With ωB97M-V//PBE0-D3(BJ), we obtain for the gas-phase reaction IrCp(chd) + H2 → IrH(chd) + CpH (chd: 1,3-cyclohexadiene) (remark: not checked against measurements) a ΔH(298 K) of reaction of 250.7 kJ/mol, a Gibbs free energy of reaction at 298 K and 1 bar of 228 kJ/mol, a Gibbs free energy of reaction at 500 K and 1 bar of 213 kJ/mol and a Gibbs free energy of reaction at 700 K and 1 bar of 198 kJ/mol.

Calculations on the gas-phase protolysis Rh(CH2CHCH2)(CO)2 + CH3OH → Rh(CH3O)(CO)2 + CH3CHCH2 with CCSD(T)//ωB97X-D3(BJ) (remark: the same calculation in ωB97M-V missed its lab check on transition metals' reaction enthalpies) yield a molar reaction enthalpy Δ_rH at T = 298 K of 113.7 kJ/mol.

With PBE0-D3(BJ), we obtain for the gas-phase reaction SnH3(nPr) → SnH4 + propene (remark: not checked against measurements) a ΔH(298 K) of reaction of 103.7 kJ/mol and a ΔrS(298 K, 1 bar) of 139 J/(mol K).

With ωB97M(2)//PBE0-D3(BJ), we obtain for the gas-phase reaction Si(CH3)3(N(CH3)2) → Si(CH3)(N(CH3)2) + C2H6 (remark: not checked against measurements) an enthalpy change for the reaction at 298 K of 198.2 kJ/mol.

Calculations on the gas-phase reaction Mn(MeCp)(CO)3 + NH3 → Mn(NH2)(CO)3 + MeCpH with r2SCAN-D4//PBE0-D3(BJ) (remark: not checked against measurements) yield a ΔH(298 K) of reaction of 239.5 kJ/mol.

Calculations on the gas-phase oxidative addition RhCp(CO) + SiH4 → RhH(SiH3)Cp(CO) with r2SCAN-D4//ωB97X-D3(BJ) (remark: the same calculation in ωB97M-V missed its lab check on transition metals' reaction enthalpies) yield a molar reaction enthalpy Δ_rH at T = 298 K of -221.8 kJ/mol.

With PBE0-D3(BJ), we obtain for the gas-phase reaction ScMe3 + H2O → ScMe2(OH) + CH4 (remark: not checked against measurements) a ΔH(298 K) of reaction of -192.0 kJ/mol and a ΔrS(298 K, 1 bar) of -21 J/(mol K).

Calculations on the gas-phase silylation MoCl4 + SiHCl3 → Mo(SiCl3)Cl3 + HCl with CCSD(T)//ωB97X-D3(BJ) (remark: not checked against measurements) yield a molar reaction enthalpy Δ_rH at T = 298 K of 66.2 kJ/mol.

Calculations on the gas-phase reaction MoF6 + H2O → MoF5(OH) + HF with r2SCAN-D4//PBE0-D3(BJ) (remark: not checked against measurements) yield a ΔH(298 K) of reaction of 17.1 kJ/mol.

Calculations on the gas-phase reaction NiCp(NO) → Ni(NO) + Cp with rev-vdW-DF2//PBE0-D3(BJ) (remark: not checked against measurements) yield an enthalpy change for the reaction at 298 K of 423.8 kJ/mol.

Calculations on the gas-phase reaction Ta((CH3)3CN)(N(CH3)2)3 + CH3OH → Ta((CH3)3CNH)(N(CH3)2)3(CH3O) with ωB97M-V//ωB97X-D3(BJ) (remark: not checked against measurements) yield a molar reaction enthalpy Δ_rH at T = 298 K of -112.4 kJ/mol, a ΔG_rxn (100 °C, 1 bar) of -49.4 kJ/mol, a ΔG_rxn (200 °C, 1 bar) of -32.2 kJ/mol, a ΔG_rxn (300 °C, 1 bar) of -15.3 kJ/mol and a ΔG_rxn (400 °C, 1 bar) of 1.5 kJ/mol.

With rev-vdW-DF2//PBE0-D3(BJ), we obtain for the gas-phase reaction HMe-amd → CH3NCCH2 + CH3NH2 (HMe-amd: N,N'-dimethylacetamidine) (remark: not checked against measurements) an enthalpy change for the reaction at 298 K of 143.5 kJ/mol.